Calculated properties

LDA gives KCdTlCl6 in P312, trigonal (remark: doubtful: it relaxed to a cell whose proportions differ from the given one's by over 8%) an elastic Debye temperature of 147.2 K. N12 predicts that Ba2SH2 in I4/mmm, tetragonal has an elastic Debye temperature of 212.6 K. LDA predicts that PbSn3Te2Se2 in Cmmm, orthorhombic has an elastic Debye temperature of 232.6 K. HSE06 predicts that Sr2Au in Pnnm has an elastic Debye temperature of 140.4 K. LDA predicts that GaBP2 in P-4m2 has an elastic Debye temperature of 633.3 K. HSE06 predicts that WNi2 in P6/mmm, hexagonal has an elastic Debye temperature of 396.0 K. GGA-PBEsol predicts that NbV3C4 in Pmmm has an elastic Debye temperature of 907.2 K. HSE12 predicts that YInCO in R-3m, rhombohedral has an elastic Debye temperature of 484.1 K. GGA-PBEsol gives YTlSSe in P-6m2, hexagonal an elastic Debye temperature of 223.8 K. GGA-PBEsol predicts that La3SnP4 in Pm-3m has an elastic Debye temperature of 291.6 K. r²SCAN gives MgCdSSe in Pmm2, orthorhombic an elastic Debye temperature of 238.0 K. GGA-PBEsol gives Ba2LiMgAu4Zn4 in C2/m an elastic Debye temperature of 186.7 K. PET-MAD-S 1.6 (machine-learned potential) gives Mg2ZnCdS4 in I-4 an elastic Debye temperature of 310.3 K. HSE06 predicts that Mg2CdZn2Se5 in I-4m2, tetragonal has an elastic Debye temperature of 243.9 K. r²SCAN gives Hg2Cd2SeTe3 in Fmm2, orthorhombic an elastic Debye temperature of 149.6 K. GGA-PBEsol predicts that La4SnS3 in I4/mmm has an elastic Debye temperature of 283.5 K. Measurements on Ca (phase not stated) find a Debye temperature of 230 K (approximate value). PET-OMAD-S (machine-learned potential) predicts that hcp Ca in P63/mmc has an elastic Debye temperature of 213.3 K. PET-OMAD-S (machine-learned potential) gives In4AlP4As in Imm2, orthorhombic an elastic Debye temperature of 296.0 K. r²SCAN predicts that Sr2Mn2SnGe in Imma (remark: not the ground state; doubtful) has an elastic Debye temperature of 270.7 K. r²SCAN gives Ag2GaAlS4 in I-4 an elastic Debye temperature of 265.2 K. GGA-PBEsol predicts that AuInAt4 in I-4, tetragonal has an elastic Debye temperature of 81.31 K. GGA-PBEsol gives InAlGa2Sb3As in Pm an elastic Debye temperature of 239.1 K. GGA-PBEsol predicts that Cs2SeSO5 in P1, triclinic has an elastic Debye temperature of 138.3 K. GGA-PBEsol gives Y4Hf3ZrPb4 in C2/m, monoclinic an elastic Debye temperature of 211.1 K. GGA-PBEsol gives Pb3CdTe4 in C2/m an elastic Debye temperature of 165.5 K. GGA-PBEsol predicts that MgCu2SiTe4 in I-42m has an elastic Debye temperature of 221.4 K. PET-OMAD-S (machine-learned potential) gives SrLi in P4/mmm, tetragonal an elastic Debye temperature of 187.4 K. SevenNet-l3i5+D3(BJ) (machine-learned potential) predicts that Ca2LaNbO6 in C2/m, monoclinic has an elastic Debye temperature of 442.4 K. N12 predicts that LiCd2AlSe4 in I-42m has an elastic Debye temperature of 219.6 K. r²SCAN gives HT-TiPtGe an elastic Debye temperature of 357.6 K. GGA-PBEsol predicts that CuHfN2 in P3m1, trigonal has an elastic Debye temperature of 408.7 K. GGA-PBEsol predicts that ZnSiN2 in R3m has an elastic Debye temperature of 667.5 K.